Calculated properties

Crystal	Space group	Case	Method	Remark	Result
reaction Co(tmeda)Cl2(g) + 6 SiH3Cl(g) → CoSi2(s) + tmeda(g) + 4 SiCl2(g) + 9 H2(g)	-	tmeda: tetramethylethylenediamine	ωB97M(2) with measured sublimation enthalpies and rev-vdW-DF2's formation energy of the solid	the same calculation in ωB97M-V missed its lab check	ΔH_r at 298 K 4.10 eV
gaseous SiHCl3⁻	-	doublet, anion of: trichlorosilane (TCS)	ωB97X-D3(BJ)	-	ZPVE 0.333 eV; lowest harmonic vibrational frequency 111 cm-1; highest harmonic frequency 2193 cm-1
amorphous SiBCN (hydrogen content 8 at.%, cell composition Si28B24N54C8H10)	-	reaction Si-N + H2 → Si-H + H-N of one molecule with one Si-N bond, at one representative 1.75 Å Si–N bond, attacked Si coordinated by 4 N, leaving N by 1 B and 2 Si at 109° and 129° to that bond	PBE0-D3(BJ) on r²SCAN+rVV10 geometries	not checked against measurements; the glass is a bond-switching model; this glass's gap and easiest reactions may be those of defects	energy of the unreacted molecule adjacent to the bond vs. the isolated molecule and guest-free glass 0.24 eV
AlN	-	As dopant on a N site (As_N), charge +3, spin 1/2, about C1 symmetry, nucleus: Al with 3 N at 1.83 to 1.87 Å and 1 As at 2.28 Å, 2.28 Å from the atom with the most spin	HSE	the isotropic part lacks core polarization	²⁷Al isotropic hyperfine coupling constant -14.3 MHz; axial hyperfine coupling constant b of ²⁷Al with A∥ = a + 2b 0.13 MHz
rearranged OH-terminated amorphous InGaZnO4 after adsorption of 3.4 HCl/nm²	-	reaction HCl(g) → HCl(surface, split or whole), 1.16 nm² surface cell	HSE06//r²SCAN+rVV10	not checked against measurements; a rebuilt layer, which a real surface needn't reach; one patch of a glass that a learned potential made	mean differential reaction energy over the range from zero to this coverage -1.38 eV; coverage-averaged reaction energy, 1.7 nm⁻² → this coverage -1.13 eV
gas-phase dissociative ionization e⁻ + HfCpF → HfCp + F⁺ + 2 e⁻	-	-	r²SCAN-D4//ωB97X-D3(BJ)	not checked against measurements	thermodynamic threshold (T = 0 K) 24.55 eV
fcc Cu(111)/hcp Ti(0001)/fcc Cu(111) heterostructure with an Ti thickness of 4 atomic planes	-	stack listed bottom to top, 4:3:4 surface unit cells, maximum strain 0.4%, twist between close-packed rows of successive crystals 30° then 30°, leads twinned	r²SCAN	this method missed its lab check; an idealized interface	adhesion energy per unit area between the Ti and the upper Cu 3.36 J/m2
AlNi	Pm-3m	Si diffusing by the vacancy mechanism, on the Al sublattice, in a pair with one Al vacancy	RPBE on r²SCAN geometries	the same calculation in r2SCAN missed its lab check; an upper bound	E_a for diffusion at constant c_v 1.58 eV
monoclinic HfO2	-	Sn-F pair (Sn_Hf–F_O), charge +1, on the O site with 3 Hf at 2.04 to 2.14 Å, atom: F with 2 Hf at 2.13 to 2.16 Å, 1 Sn at 2.35 Å and 4 O at 2.50 to 2.72 Å, part of the defect	HSE06 ΔSCF on r²SCAN geometries	such values missed their lab check, which had only other elements	ΔE_B(F 1s) relative to F_O (q = +1) -0.23 eV
clean Ru(0001)	-	reaction Hf(NMe2)4 → C8H23HfN4* + H* (by C-H scission; Hf(NMe2)4 = tetrakis(dimethylamido)hafnium) at a full inhibitor layer of N,N-dimethylaniline (bound by PhNMe2 → C8H10N* + ½ H2; 1.9 per nm²), less one molecule per cell,, 1.57 nm² supercell	optB88-vdW//r²SCAN+rVV10	not checked against measurements	ΔE_TS (vs. separated reactants) -1.53 eV; activation energy from the adsorbed state 0.47 eV; inhibitor-induced shift in transition-state energy (inhibited minus uninhibited surface, each at its best site) 1.20 eV; E(adsorbed products) − E(separated reactants) -2.13 eV
Mg-doped polar orthorhombic ZrO2 (Pca2₁) with Mg on 3.12% of cation sites and charge-compensating vacancies on 1.56% of O sites	-	(111) film, in-plane biaxial strain -1%, a single quasi-random Zr31MgO63 configuration	r²SCAN+rVV10	-	calculated density 5.971 g/cm^3; effective polar phonon frequency 309 cm-1
GaN	-	Mo dopant on a Ga site (Mo_Ga)	r²SCAN	the spin is unsure	N_unpaired (q = +3) 0.0; N_unpaired (q = +2) 1; N_unpaired (q = +1) 2; local magnetic moment on the Mo atom in charge state +2, within its PAW sphere 0.80 μ_B; local magnetic moment on the Mo atom in charge state +1, within its PAW sphere 1.61 μ_B